Simulation summary

The (001) facet of HfTiO4 (space group P2_1) (10.1 Å film) was studied in MACE-MPA-0 (machine-learned potential), where its surface energy σ equals 2.29 J m⁻². The (100) facet of NbW (space group Cmmm) (9.6 Å film) was studied in MACE-MPA-0 (machine-learned potential), where its surface energy σ equals 2.98 J m⁻². The (100) facet of Ta2Ga3 (space group P4/m) (16.0 Å film) was studied in GGA-PBE, where its surface energy σ equals 1.48 J m⁻². Measurements on VC (Fm-3m) find a mean surface energy of 1.35 J/m². The (001) facet of rock salt VC (space group Fm-3m) (16.6 Å film) was studied in GGA-PBEsol (remark: doubtful: it includes the strain energy of another functional's geometry), where its surface energy σ equals 1.52 J m⁻².